Calculations on the elementary step *BH → *B + *H on Ru(10-15) with harmonic transition-state theory on optB88-vdW//rev-vdW-DF2 (remark: the same calculation in rev-vdW-DF2 missed its lab check on barriers) yield a log10 of the forward rate constant in s⁻¹ (200 °C) of 11.3, a log10 of the forward rate constant in s⁻¹ (300 °C) of 11.6, a log10 of the forward rate constant in s⁻¹ (400 °C) of 11.8 and a log10 of the backward rate constant in s⁻¹ (300 °C, per site at unit coverages) of 9.4. Calculations on the reaction SiH3OH* → SiH2OH* + H* on Mo(321) with harmonic transition-state theory on optB88-vdW//rev-vdW-DF2 (remark: the same calculation in rev-vdW-DF2 missed its lab check on barriers; it probably has a faster way to split) yield a log10 of the forward rate constant in s⁻¹ (200 °C) of 12.8, a log10 of the forward rate constant in s⁻¹ (300 °C) of 13.0, a log10 of the forward rate constant in s⁻¹ (400 °C) of 13.1, a log10 of the backward rate constant in s⁻¹ (300 °C, per site at unit coverages) of 3.6 and a log10 of the reaction probability per collision from the gas (300 °C) of 0.0.